the reaction CH3O* → HCHO* + H* on Si-terminated hexagonal MoSi2(10-11) / RPBE//rev-vdW-DF2 (remark: not checked against measurements) / reaction energy (each species adsorbed separately) 0.08 eV
metathesis reaction GeH4 + Al(CH3)3 → GeH3CH3 + AlH(CH3)2 in the gas phase / PBE0-D3(BJ)//ωB97X-D3(BJ) (remark: not checked against measurements) / activation enthalpy at 298 K (from separated reactants, singlet path) 98.5 kJ/mol
Al–O bond cleavage in the aluminum silicate cluster model [Al(OH)3–OSi(OH)3]⁻ by aqueous HF, 1 M etchant, 3 more waters treated explicitly, bond from the metal to the incoming group forms first / LC-ωPBE-D3(BJ)/SMD//B3LYP-D4 (remark: this method missed its lab check; the metal has fewer neighbors than in many solids, so may react far more easily than its film; the metal may hold too few waters; ωB97M-V's barriers on metals are below measured ones; forms with a further bridge, which can be much lower, were left out) / Gibbs energy barrier at 25 °C (largest rise from the reactants or any minimum reached first) 64.2 kJ/mol / log10 of the Eyring rate per bond in s⁻¹ (25 °C, 1 mol/L of etchant) 1.5
free pair of neutral neon and palladium atoms, lowest state found, impact parameter b = 0, vs. E_cm / scalar-relativistic ωB97M-V (remark: not checked against measurements) / distance of closest approach (at 1 eV) 1.948 Å / distance of closest approach (at 3 eV) 1.698 Å / distance of closest approach (at 10 eV) 1.433 Å / distance of closest approach (at 30 eV) 1.195 Å / distance of closest approach (at 100 eV) 0.930 Å / distance of closest approach (at 300 eV) 0.696 Å